orthorhombic ordered Sn0.5Ge0.5N in Ima2, under +2.4% shear between [001] and [100] | PBEsol | calculated lowest direct bandgap: 1.454 eV